| compound | space group | case | theory | remark | result |
|---|---|---|---|---|---|
| ordered Ba0.5Sr0.5TiO3 | Fm-3m | +1% strain along [110], no Poisson relaxation | rigid-ion Morse (force field) | - | strain energy per atom 1.185 meV atom⁻¹; uniaxial stress σ (positive in tension) 3.014 GPa |
| LaSb2 | Cmcm | +1% biaxial strain in the (001) plane, other dimensions held | CHGNet 0.3.0 (machine-learned potential) | doubtful: it relaxed to a cell whose proportions differ from the given one's by over 8% | strain energy per atom 2.542 meV atom⁻¹; average in-plane stress (tensile positive) 1.275 GPa |
| Ga5AlN2P4 | Cm | -1% uniaxial strain along [010] | MACE-MPA-0 (machine-learned potential) | - | strain energy per atom 0.578 meV atom⁻¹; uniaxial stress σ (positive in tension) -1.054 GPa |
| Hf3Zr2C4N | Cm | -2% biaxial strain in the (100) plane | PBEsol | doubtful | strain energy per atom 18.32 meV atom⁻¹ |